Computed values

We ran r²SCAN on r²SCAN+rVV10 geometries on intact adsorbed N2H4 on dehydrated amorphous SiO2 with strained, exposed Si sites and 1.4 free OH/nm² (coverage 0.69 × 10¹⁴ cm⁻²) (remark: one small patch, and a learned potential made the glass; the surface is metastable, as it has a lower form) and found that its ΔVL on adsorption with respect to the adsorbate-free substrate is -0.74 eV.
When intact adsorbed HCOOH on hydroxylated monoclinic HfO2(-111), with 2.3 terminal OH and 2.3 bridging OH per nm² (coverage 0.76 per nm²) is calculated with r²SCAN on r²SCAN+rVV10 geometries (remark: at best metastable, as a reacted form is lower), the ΔVL on adsorption with respect to the adsorbate-free substrate is -0.25 eV.